{"formula": "PuBi", "sg": "Fm-3m", "case": "(110) surface, 8.9 Å film", "xc": "DFT (LDA)", "remark": "not the ground state", "density of states within about 0.2 eV of the Fermi level [states/eV per atom]": 5.896, "spin polarisation near the Fermi level [%]": 93.00, "largest spin moment on one atom [μB]": 5.294}